Computed values

| Formula | Space group | Functional | Magnetic moment [μB per atom] |
|---|---|---|---|
| BaIrIn2 | Cmcm | r²SCAN+rVV10 | 0.00 |